Zr2AlSn intermetallic (P2_1/m) | r2SCAN meta-GGA | unscreened Drude plasma frequency ħω_p 3.38 eV | minimum unscreened plasma energy over polarizations 2.67 eV | lowest plasmon energy ħω_pl 15.67 eV | solar absorptance of an opaque sample 49 % | luminous transmittance T_lum for a 10 nm thin film 27 % | width of the energy range where the principal components of Re ε differ in sign 0.00 eV
HoRuGe (holmium ruthenium germanide) (Pnma) | r2SCAN meta-GGA | unscreened Drude plasma frequency ħω_p 3.00 eV | minimum unscreened plasma energy over polarizations 2.12 eV | lowest plasmon energy ħω_pl 17.12 eV | solar absorptance of an opaque sample 49 % | luminous transmittance T_lum for a 10 nm thin film 28 % | width of the energy range where the principal components of Re ε differ in sign 0.00 eV
Sc6Zn2Ga intermetallic (Immm) | r2SCAN meta-GGA | unscreened Drude plasma frequency ħω_p 1.57 eV | minimum unscreened plasma energy over polarizations 1.34 eV | lowest plasmon energy ħω_pl 13.37 eV | plasmonic figure of merit −ε′/ε″ at 633 nm 0.32 | solar absorptance of an opaque sample 42 % | luminous transmittance T_lum for a 10 nm thin film 31 %
Nb6SnBi (Pm-3) | r2SCAN meta-GGA | unscreened Drude plasma frequency ħω_p 2.93 eV | lowest plasmon energy ħω_pl 19.39 eV | solar absorptance of an opaque sample 40 % | luminous transmittance T_lum for a 10 nm thin film 16 % | interband ε2 averaged over 800–2500 nm 45
Ni5IrGa6 intermetallic (C2/m) | r2SCAN meta-GGA | unscreened Drude plasma frequency ħω_p 5.09 eV | minimum unscreened plasma energy over polarizations 4.64 eV | lowest plasmon energy ħω_pl 18.58 eV | plasmonic figure of merit −ε′/ε″ at 633 nm 0.04 | solar absorptance of an opaque sample 40 % | luminous transmittance T_lum for a 10 nm thin film 36 %
Hf4Ir3Pd intermetallic (Pm) | r2SCAN meta-GGA | unscreened Drude plasma frequency ħω_p 3.33 eV | minimum unscreened plasma energy over polarizations 3.14 eV | lowest plasmon energy ħω_pl 13.70 eV | solar absorptance of an opaque sample 47 % | luminous transmittance T_lum for a 10 nm thin film 27 % | width of the energy range where the principal components of Re ε differ in sign 0.00 eV
Ba2Au4InSn3 (P-4m2) | r2SCAN meta-GGA | unscreened Drude plasma frequency ħω_p 4.91 eV | minimum unscreened plasma energy over polarizations 4.16 eV | lowest plasmon energy ħω_pl 10.85 eV | plasmonic figure of merit −ε′/ε″ at 633 nm 0.35 | solar absorptance of an opaque sample 39 % | luminous transmittance T_lum for a 10 nm thin film 32 %
TbNiAl2 intermetallic (Cmcm) | r2SCAN meta-GGA | unscreened Drude plasma frequency ħω_p 3.91 eV | minimum unscreened plasma energy over polarizations 3.09 eV | lowest plasmon energy ħω_pl 14.88 eV | plasmonic figure of merit −ε′/ε″ at 633 nm 0.03 | solar absorptance of an opaque sample 44 % | luminous transmittance T_lum for a 10 nm thin film 24 %
Cu3ZnSi (R-3m) | r2SCAN meta-GGA | unscreened Drude plasma frequency ħω_p 4.68 eV | minimum unscreened plasma energy over polarizations 4.36 eV | lowest plasmon energy ħω_pl 14.66 eV | plasmonic figure of merit −ε′/ε″ at 633 nm 0.88 | solar absorptance of an opaque sample 30 % | luminous transmittance T_lum for a 10 nm thin film 22 %
InNb6S8 (indium niobium sulfide) (P-3) | r2SCAN meta-GGA | unscreened Drude plasma frequency ħω_p 2.56 eV | minimum unscreened plasma energy over polarizations 0.55 eV | lowest plasmon energy ħω_pl 0.97 eV | width of the transparent window on the high-energy side of the plasmon 0.00 eV | solar absorptance of an opaque sample 55 % | luminous transmittance T_lum for a 10 nm thin film 26 %
Pd5Pt5In2 intermetallic (C2/m) | r2SCAN meta-GGA | unscreened Drude plasma frequency ħω_p 4.44 eV | minimum unscreened plasma energy over polarizations 3.81 eV | lowest plasmon energy ħω_pl 22.66 eV | plasmonic figure of merit −ε′/ε″ at 633 nm 0.56 | solar absorptance of an opaque sample 31 % | luminous transmittance T_lum for a 10 nm thin film 23 %
CaNi2RhGa4 (R-3m) | r2SCAN meta-GGA | unscreened Drude plasma frequency ħω_p 4.42 eV | minimum unscreened plasma energy over polarizations 2.29 eV | lowest plasmon energy ħω_pl 13.95 eV | plasmonic figure of merit −ε′/ε″ at 633 nm 0.33 | solar absorptance of an opaque sample 43 % | luminous transmittance T_lum for a 10 nm thin film 35 %